Calculated properties

[HSE06+D3(BJ)] Hf2TaSe4Te2 (P3m1), neutral Se vacancy (site 3 of 4), 36-atom cell: density of states within about 0.4 eV of the Fermi energy = 0.312 states/eV per atom
[MS-PBEl] orthorhombic MnCo3Ru2 (Amm2): density of states within about 0.4 eV of the Fermi energy = 1.176 states/eV per atom
[LDA] tetragonal ScCu4ZnAl2 (P4/mmm), Al-site Cd (8-fold site), sublattice concentration 1/8: density of states within about 0.4 eV of the Fermi energy = 0.375 states/eV per atom
[PBEsol+SOC] trigonal FeCo3Ni8 (P-31m): density of states within about 0.4 eV of the Fermi energy = 1.150 states/eV per atom, maximum local spin moment = 2.689 μB, largest absolute orbital contribution to an atom's magnetic moment = 0.069 μB
[r²SCAN+D3(BJ)] D019 Ti3Sn (P63/mmc), Ag substituting for Sn, 8.33% Ag (remark: doubtful: the average over energy may be far from the value at the Fermi level itself, and can even change the other way): density of states within about 0.4 eV of the Fermi energy = 1.051 states/eV per atom
[HSE06+D3(BJ)] monoclinic TaWO4 (Cm), neutral W-on-Ta antisite defect, supercell of 36 atoms: density of states within about 0.4 eV of the Fermi energy = 0.134 states/eV per atom
[HSE06] ZrS (P4/nmm), Mg substituting for Zr, 12.5% Mg: density of states within about 0.4 eV of the Fermi energy = 0.404 states/eV per atom
[r2SCAN] tetragonal Pb2TiNbO6 (P4/mmm), Pb-site Bi, sublattice concentration 1/8: density of states within about 0.4 eV of the Fermi energy = 0.328 states/eV per atom